Computed values

crystal  space group  case  method  conduction band minimum below the vacuum level [eV]
ScInZnSe3  Cmcm  (110) surface, 11.2 Å film  r2SCAN  3.58
YGaSe₂  R-3m, #166  (11-20) facet, 6.0 Å thick  PBEsol  3.73
RaAs2O6  P-31m  (10-11) surface, 10.4 Å film  optB86b-vdW  3.64
ordered Sn₀.₅Ge₀.₂₅Si₀.₂₅  P-3m1, #164  (10-10) facet, 3.7 Å slab, dangling bonds saturated with H  HSE06  3.67